Calculated properties

Task: estimate the DFT-PBEsol result for MoSi2-type ZnTi2 (cell and coordinates from the r²SCAN meta-GGA).
Answer: vF (Fermi-surface average) 3.11 ×10⁵ m/s